First-principles data

| formula | symmetry | case | lab value | method | result |
|---|---|---|---|---|---|
| PCl4 | Cm | - | - | r2SCAN+D4 | mass density 1.78 g/cm³ |
| Ir3Zr2Si | R-3m | - | - | r²SCAN | mass density 13.48 g/cm³; ΔE vs. competing phases 44 meV atom⁻¹; cohesive energy per atom 7.22 eV atom⁻¹; electronic DOS g(E_F) 0.48 per eV per atom |
| Sr3LuNiO6 | R-3c | - | - | r²SCAN | mass density 6.55 g/cm³; ΔE vs. competing phases 2 meV atom⁻¹; cohesive energy per atom 5.65 eV atom⁻¹; electronic DOS g(E_F) 0.51 per eV per atom |
| ZrOsB | Pnma | no spin | - | r²SCAN | mass density 11.82 g/cm³; cohesive energy per atom 7.21 eV atom⁻¹; electronic DOS g(E_F) 0.734 per eV per atom |
| ZnNa4O3 | P-1 | - | - | r²SCAN | mass density 3.00 g/cm³; ΔE vs. competing phases 20 meV atom⁻¹; cohesive energy per atom 3.25 eV atom⁻¹ |
| CuMnSrGe2 | I-4m2 | - | - | r²SCAN | mass density 6.00 g/cm³; ΔE vs. competing phases 12 meV atom⁻¹; cohesive energy per atom 3.79 eV atom⁻¹; electronic DOS g(E_F) 0.21 per eV per atom |
| Y3NF6 | Fd-3m | - | - | r²SCAN | mass density 4.84 g/cm³; ΔE vs. competing phases 128 meV atom⁻¹; cohesive energy per atom 6.10 eV atom⁻¹ |
| ZrSc2As2Se2 | P2/c | - | - | r2SCAN+rVV10 | mass density 5.10 g/cm³; ΔE vs. competing phases 56 meV atom⁻¹; cohesive energy per atom 5.30 eV atom⁻¹; electronic DOS g(E_F) 0.12 per eV per atom |
| BiSbS2Cl2 | Pmc21 | - | - | r²SCAN | mass density 4.77 g/cm³; ΔE vs. competing phases 31 meV atom⁻¹; cohesive energy per atom 2.90 eV atom⁻¹ |
| K2CuXeO6 | C2/m | - | - | r²SCAN | mass density 3.23 g/cm³; ΔE vs. competing phases 395 meV atom⁻¹; cohesive energy per atom 2.63 eV atom⁻¹ |
| Sn2Ga2BaNa | P63/mmc | NSP calculation | - | r²SCAN | mass density 5.00 g/cm³; cohesive energy per atom 2.97 eV atom⁻¹; electronic DOS g(E_F) 0.19 per eV per atom |
| V2O5 | Fdd2 | - | V2O5 (orthorhombic, Pmmn): density = 3.371 g/cm³ (293 K, calculated from X-ray cell) | r2SCAN+U | mass density 2.23 g/cm³; ΔE vs. competing phases 52 meV atom⁻¹ |